Calculated properties

* tetragonal Re3Ir [I4/mmm], (100) slab, d_slab = 7.7 Å: GGA-PBEsol surface energy 3.93 J/m²
* orthorhombic titanium orthosilicate [Cmmm], (010) slab, d_slab = 9.4 Å: DFT-LDA theoretical band gap 0.57 eV
* trigonal Ga2AlSb3 [P3m1], neutral V_Al, 24-site supercell: GGA-PBE mean outward shift of the defect site's first shell of neighbours -0.274 Å, largest shift of a host atom 0.357 Å
* BiSbS2I2 [Pmc21], sheet, 2 layers: DFT-LDA ionization potential 6.39 eV
* rhombohedral Al2AsSb [R3m], neutral Sb_Al (next to 1 As and 3 Sb), 28-site supercell: GGA-PBE mean outward shift of the defect site's first shell of neighbours 0.271 Å, largest shift of a host atom 0.546 Å
* SnSi2 [P3m1], (11-20) surface, 6.2 Å film, hydrogen-capped: r2SCAN+D3(BJ) theoretical band gap 1.69 eV
* rhombohedral NaLiNb2O6 [R3], neutral Li_i, 40-atom supercell, referenced to the pure elements: GGA-PBEsol (remark: doubtful: it includes the strain energy of another functional's geometry) defect formation energy -0.37 eV
* rhombohedral Zr2CN [R-3m]: WC density of states within about 0.2 eV of the Fermi level 0.254 states/eV per atom, mean Fermi velocity 8.098 10⁵ m/s
* rhombohedral GST-124 [R3m], Al_Ge, 1 out of 4: rev-vdW-DF2 substitution energy -0.26 eV
* fluorite-type titanium(II) hydride, (110) slab, d_slab = 10.8 Å: MACE-MPA-0 (machine-learned potential) surface energy 1.76 J/m²
* YSc3InN5 [Imm2], (010) surface, 6.9 Å film: PET-OMAD-S (machine-learned potential) surface energy 1.12 J/m²
* Ta2WMoP4 [Amm2], neutral C interstitial, 24-atom cell, from the pure elements: PET-MAD-S 1.6 (machine-learned potential) defect formation energy 3.59 eV